Formula & Space group & System & Method & Remark & Result \\
\hline
delafossite CuGaO2 & R-3m & +1.5% uniaxial strain along [11-20] & AM05 & doubtful & hole conductivity effective mass (directional harmonic mean) 1.104 m_e \\
Ag2ZnGa2S5 & Cm, #8 & - & DFT (r2SCAN) & - & calculated density 4.579 g/cm^3; average nearest-neighbour interatomic distance 2.323 Å; a-axis length 20.08 Å; unit-cell edge length b 3.773 Å; c 5.807 Å; angle β between the conventional lattice vectors a and c 106.8 degrees \\